We ran HSE06 on LaCrO3 [Pm-3m, #221] and found that its electronic permittivity is 5.16, its refractive index is 2.27, its birefringence is 0.000, its reflectance below the gap is 0.151 and its electronic polarisability is 8.07 Å³ per formula unit.